DFT results

[ωB97M-V/SMD//B3LYP-D4 with no outer waters] [Ge(C3H2O4)(OH)4]²⁻ in aqueous solution, trigonal bipyramidal, singlet, ligand bound by 1 carboxyl O; ligand, in any protonation state: malonate: WBI(Ge–O_carboxyl) = 0.32, lowest Ge–OH Wiberg bond index = 0.65, largest Ge–hydroxide Wiberg bond order = 0.75